RPBE//r²SCAN+rVV10 gives the reaction Zr* + 4 F* + en(g) → ZrF4(en)(g) (en = ethylenediamine) at the added Zr atom (originally bonded to 6 F) on β-ZrF4(100) + 1 ZrF4 unit (1.54 nm² slab cell) (remark: not checked against measurements) a net reaction energy per atom removed of -1.30 eV.